Computed values

crystal  case  functional  remark  log10 of the uptake rate on Cu(111) over that on AlN (150 °C)  log10 of the uptake rate on Cu(111) over that on AlN (250 °C)  log10 of the uptake rate on Cu(111) over that on AlN (350 °C)
clean Cu(111) vs. AlN(0001) with 75% of the top-layer Al atoms capped by NH2 and the other 25% by NH3  initial uptake of tetraisopropoxohafnium with no inhibitor, p_precursor = 10 Pa  transition-state theory on r2SCAN+rVV10 (no better than guessing on published processes)  this method missed its lab check on sticking probabilities; first steps on ideal surfaces, not a film's selectivity; this approach missed its lab check on selectivity; uptake on AlN may be too low; uptake on Cu(111) may be too high  4.6  5.5  6.1